| compound | symmetry | case | method | remark | result |
|---|---|---|---|---|---|
| Ru(0001), with a full layer of H in fcc hollows | - | N atom (in C10H31N5Ta, which has no bond to the surface; bonded to 2 C and Ta; N-C 1.45 Å, N-Ta 1.99 Å; one of 3 alike) of reacted Ta(NMe2)5 (turned into C10H31N5Ta (with H from the slab, with no bond to the surface)), coverage 0.99 per nm² | r2SCAN ΔSCF on r2SCAN+rVV10 geometries | not checked against measurements; other products may be lower; the hole is probably overscreened in this small cell; a charge-transfer final state, so the main line may lie higher | core-level N 1s binding-energy shift (relative to N bonded to 2 C and Ta in gaseous Ta(NMe2)5, a mean over 5 such atoms, after adding the adsorbate-free surface's work function) 2.19 eV; final-state (screening) part of the N 1s shift (relative to N bonded to 2 C and Ta in gaseous Ta(NMe2)5, a mean over 5 such atoms, after adding the adsorbate-free surface's work function) -1.08 eV |
| α-cristobalite SiO2(101) with 2.4 OSiMe3 and 2.4 OH per nm² | - | N atom (in a molecule with no bond to the surface; bonded to 2 C) of intact adsorbed 1,2,4-triazole, coverage 0.61 per nm² | r2SCAN ΔSCF on r2SCAN+rVV10 geometries | not checked against measurements; one of several forms of this termination | core-level N 1s binding-energy shift (relative to N bonded to 2 C in gaseous triazole) -0.97 eV; initial-state part of the N 1s shift (relative to N bonded to 2 C in gaseous triazole) -0.01 eV; final-state (screening) part of the N 1s shift (relative to N bonded to 2 C in gaseous triazole) -0.96 eV |
| β-Si3N4(0001) with 6.0 NH2 and 6.0 NH per nm² | - | N atom (in a molecule with no bond to the surface; bonded to 2 C and Zr; accepting an H bond from N; one of 4 alike) of intact adsorbed Zr(NMe2)4, coverage 0.67 per nm² | r2SCAN ΔSCF on r2SCAN+rVV10 geometries | not checked against measurements | N 1s CLS (reference: N coordinated to 2 C and 1 Zr in a free Zr(NMe2)4 molecule) -0.69 eV; initial-state term of the N 1s BE shift against N bonded to 2 C and Zr in tetrakis(dimethylamido)zirconium(IV) vapour 0.14 eV; final-state component of the N 1s XPS shift relative to N with 2 C and Zr neighbors in gaseous tetrakis(dimethylamido)zirconium -0.83 eV |
| hydroxylated bixbyite In₂O₃(111) surface with 3.4 bridging OH groups per nm² | - | N atom (in C4H13N2OSn; bonded to 2 C and Sn; accepting an H bond from O) of the adsorbed product of the step O-Sn(NMe2)3* + H2O → O-Sn(NMe2)2(OH)* + HNMe2 (earlier: Sn(NMe2)4 binds at O-H and loses NMe2 as HNMe2), areal coverage of 0.56 per square nanometer | HSE06 ΔSCF on r2SCAN+rVV10 geometries | not checked against measurements; the product may have lower forms | N 1s binding energy shift with respect to N bound to 2 C and one Sn in gas-phase TDMASn -0.69 eV |
| h-BN | - | substitutional C on the B site complexed with substitutional Si on the B site, at the measured lattice, charge 0, atom: N with 1 C at 1.33 Å, 1 B at 1.47 Å and 1 Si at 1.82 Å, 1.3 Å from the defect | HSE06 ΔSCF on r2SCAN geometries | such values missed their lab check | N 1s core-level binding energy shift from the defect-free crystal 0.65 eV |
| Si(001)–Si₂N₂O interface | - | N atom (bonded to 3 Si at 1.69 to 1.75 Å; 2.9 Å from the defect's centre; 3.6 Å into the amorphous Si2N2O from the interface) at an N vacancy (charge +1; 4.6 Å into the amorphous Si2N2O from the interface) in a stack | PBEsol ΔSCF on HSE06 geometries | atoms' shifts narrowly missed their lab check; one small model of the interface | N 1s XPS peak shift toward higher binding energy from the average position inside the amorphous Si₂N₂O before the defect is introduced 0.61 eV; N 1s core-level shift in the initial-state approximation, relative to the average for atoms inside the amorphous Si₂N₂O in the absence of the defect 0.72 eV; total minus initial-state N 1s BE shift, both measured from the mean line inside the amorphous Si₂N₂O with the defect absent -0.11 eV |
| (11̄00) GaN capped with SiO₂ | - | N atom (bonded to 1 Si at 1.78 Å and 3 Ga at 1.89 to 1.99 Å; 1.9 Å from the defect's centre; 0.9 Å into the GaN from the interface) at a Ga dangling bond (backed by three N) (charge +1; 1.0 Å into the GaN from the interface) in a stack | PBEsol ΔSCF on HSE06 geometries | atoms' shifts narrowly missed their lab check; one small model of the interface | N 1s binding energy shift referenced to the average in the interior of defect-free GaN 0.99 eV; initial-state part of ΔE_B(N 1s) w.r.t. the mean E_B of interior sites in GaN with the defect absent 0.67 eV; screening contribution to the N 1s core-level shift, referenced to the average inside the GaN without the defect 0.32 eV |
| bare Ge(100) slab with p(2×2) dimer buckling | - | N atom (in C2H6N; bonded to 2 C, and to Ge of the surface) of reacted Sn(NMe2)4 (split into C6H18N3Sn (on Ge) and C2H6N (on Ge)), areal coverage of 0.78 per square nanometer | PBEsol ΔSCF on r2SCAN+rVV10 geometries | not checked against measurements; other products may be lower | N 1s binding energy shift with respect to N bound to 2 C and one Sn in gas-phase TDMASn -0.78 eV |
| hydroxylated m-ZrO₂(1̄11) slab with 4.5 bridge-bonded OH per nm² of surface | - | N atom (in C6H17HfN2O; bonded to 2 C and Hf) of the adsorbed product of the step O-Hf(NEtMe)3* + H2O → O-Hf(NEtMe)2(OH)* + HNEtMe (earlier: Hf(NEtMe)4 binds at O-H and loses NEtMe as HNEtMe), areal coverage of 0.75 per square nanometer | HSE06 ΔSCF on r2SCAN+rVV10 geometries | not checked against measurements; the product may have lower forms | change in N 1s binding energy from its value for N bonded to 2 C and one Hf in tetrakis(ethylmethylamido)hafnium(IV) vapour -0.54 eV |
| pristine C54 TiSi₂(001) | - | N atom (bonded to 2 C and Sn; one of 2 alike) of intact adsorbed Sn(NMe2)4, areal coverage of 0.64 per square nanometer | PBEsol ΔSCF on r2SCAN+rVV10 geometries | not checked against measurements; the thin slab distorts; the surface is metastable, as it has a lower form; partly dissociated, with a bond stretched by over 18%; at best metastable, as a reacted form is lower | work-function-corrected N 1s binding energy shift (adsorbate-free surface Φ added) from N bonded to 2 C and Sn in tetrakis(dimethylamido)tin(IV) vapour -1.73 eV |
| alpha-Al2O3 | R-3c | Ca on Al's site next to N on O's site, charge 0, atom: N with 1 O at 1.60 Å, 3 Al at 1.87 to 1.93 Å and 1 Ca at 2.21 Å, part of the defect | r2SCAN ΔSCF | such values missed their lab check | N 1s XPS chemical shift vs. N on the O site (q = -1) 4.15 eV; N 1s BE shift due to initial-state effects, relative to the N-on-O defect at q = -1 4.28 eV; final-state component of the N 1s CLS (vs. N_O with q = -1) -0.13 eV |
| hexagonal GaN | - | substitutional B on the Ga site complexed with the Li interstitial, charge +1, atom: N with 1 B at 1.68 Å, 3 Ga at 2.01 to 2.05 Å and 1 Li at 2.29 Å, 1.7 Å from the defect | r2SCAN ΔSCF | such values missed their lab check | N 1s core-level binding energy shift from the defect-free crystal 0.69 eV; initial-state N 1s binding-energy shift with respect to the pristine crystal 0.76 eV; final-state relaxation contribution to the N 1s BE shift from the perfect-lattice value -0.07 eV |